Computed values

| crystal | space group | case | theory | remark | result |
|---|---|---|---|---|---|
| TlNi2Fe2 | R-3m | - | hybrid DFT (HSE06) | - | density of states within about 0.2 eV of the Fermi energy 0.484 states/eV per atom; spin polarisation of the electronic states near the Fermi level -51.79 %; max. atomic spin moment ms 3.337 μB |
| Sn2Ge3 | Imma | - | DFT (LDA) | - | E_f 0.06 eV per atom |
| Ge7C3 | Imm2 | - | DFT (PBEsol) | without LO-TO splitting | highest phonon wavenumber at q = 0 (without LO–TO splitting) 598 cm⁻¹ |
| PbAg2Br4 | C2/m | biaxially strained by +1.5% in the (010) plane, cell otherwise fixed | GFN1-xTB (tight binding) | doubtful: it relaxed to a cell whose proportions differ from the given one's by over 8% | energy difference ΔE with respect to the unstrained lattice 2.638 meV atom⁻¹; mean in-plane stress σ∥ (positive = tensile) 0.887 GPa |
| Y2Sc2GaN5 | Immm | - | DFT (PBEsol) | - | E_f -1.50 eV per atom |
| NiPdGe | P4/nmm | uniaxial strain ∥ [110]: +1.5% | hybrid DFT (HSE06) | - | density of states within about 0.2 eV of the Fermi energy 0.133 states/eV per atom; energy difference ΔE with respect to the unstrained lattice 1.959 meV atom⁻¹; longitudinal stress in uniaxial tension (+) or compression (−) 3.108 GPa |
| Al3Pd2Fe | P-3m1 | - | MACE-MPA-0 (machine-learned potential) | not the ground state | S-wave velocity of the polycrystalline material 2.878 km/s; elastic-constant Debye temperature TD 403.7 K |
| Ni2Cu2Sn | I4mm | - | DFT (r2SCAN) | - | density of states within about 0.2 eV of the Fermi energy 0.562 states/eV per atom |